Simulation summary

* WSi (P213), (100)-oriented surface: r²SCAN surface energy σ 2.50 J m-2
* ZnTaO3 (P-1): r²SCAN cell volume per atom 13.7 Å^3/atom